{"formula": "rhombohedral InSbNAs", "sg": "#160", "xc": "MACE-MPA-0 (machine-learned potential)", "formation energy [eV per atom]": 0.29}
{"formula": "tetragonal La2PtNiB2N2", "sg": "#115", "xc": "LDA", "formation energy [eV per atom]": -1.24}
{"formula": "cubic PdCu4Bi", "sg": "#216", "xc": "PET-OMAD-S (machine-learned potential)", "formation energy [eV per atom]": 0.00}
{"formula": "rhombohedral Bi2S2Se", "sg": "#166", "xc": "HSE06+D3(BJ)", "formation energy [eV per atom]": -0.44}
{"formula": "cubic V6Sn2O", "sg": "#225", "xc": "r2SCAN", "formation energy [eV per atom]": -0.46}
{"formula": "trigonal WSnS2Se2", "sg": "#164", "xc": "HSE06", "remark": "doubtful: it includes the strain energy of another functional's geometry", "formation energy [eV per atom]": -0.26}
{"formula": "orthorhombic ZrTiNb2N4", "sg": "#25", "xc": "vdW-DF3-opt1", "remark": "doubtful: it includes the strain energy of another functional's geometry", "formation energy [eV per atom]": -1.66}
{"formula": "rhombohedral InAl4P4As", "sg": "#160", "xc": "PET-MAD-S 1.6+D3(BJ) (machine-learned potential)", "formation energy [eV per atom]": -0.60}